Computed values

We ran TASK on r2SCAN geometries on rutile-phase GeO2 (space group P42/mnm) with 1.04% of the O atoms replaced by F (7.5×10²⁰ cm⁻³) (periodically doped with neutral impurities, r2SCAN cell parameters from before doping, excluding SOC) (remark: the same calculation in HSE06 missed its lab check) and found that its Fermi energy referenced to the VBM is 4.159 eV, its absorption-edge blueshift is 0.938 eV, its electron optical effective mass is 0.429 mₑ and its bare plasma energy is 1.55 eV.
When hexagonal ZnO (P63mc) with Ti substituting for 6.25% of the Zn atoms (2.6×10²¹ cm⁻³) (neutral dopant superlattice, lattice fixed at the undoped r2SCAN value, C_s site, without SOC) is calculated with DFT (r2SCAN) (remark: the same calculation in HSE06 missed its lab check; another form is close in energy, and other methods may prefer it), the Fermi energy referenced to the VBM is 2.948 eV, the absorption-edge blueshift is 1.943 eV, the electron optical effective mass is 0.620 mₑ and the bare plasma energy is 2.43 eV.